First-principles data

Task: estimate the PBEsol ΔSCF on r2SCAN+rVV10 geometries result for a surface Cu atom (bonded to H and 9 Cu; level with the adsorbate-free surface's top heavy atom; one of 2 alike) beside the adsorbed product of the step N2H4 → NHNH2* + H* (N2H4 dissociates at a bond to H) on bare Cu(111) (coverage 1.14 per nm²) (remark: the product may have lower forms).
Answer: Cu 2p3/2 BE (vs. E_F, one-point calibration to experiment) 932.76 eV and Cu 2p3/2 chemical shift referenced to the substrate's own Cu 2p3/2 line -0.05 eV